Compound, Symmetry, Method, Largest site-resolved magnetic moment [Bohr magnetons], Volume magnetization μ0M [T], Energy change from FM to the most stable non-FM ordering [meV per magnetic atom]
orthorhombic HgAl2CrF8, Cmmm, r2SCAN+U, 2.92, 0.00, -154
KMnO2, P21/m, r2SCAN+U+rVV10, 3.30, 0.00, -54